Computed values

LAK on r2SCAN geometries predicts that an O atom (of a hydroxyl; neighbours Zn at 2.11 Å (which has 4 O), In at 2.24 Å (5 O), Zn at 2.25 Å (4 O); H at 0.975 Å; 0.98 Å from the defect) at interstitial H (charge +1; as a hydroxyl; nearest metals Zn at 2.4 Å, Zn at 2.4 Å, Ga at 2.7 Å, In at 2.9 Å and Zn at 3.4 Å) in underdense amorphous InGaZnO4 of density 4.75 g/cm³ (remark: such values missed their lab check; a learned potential made the glass) has a nuclear quadrupole coupling constant C_Q of ¹⁷O of -5.50 MHz and an electric field gradient asymmetry parameter of 0.17.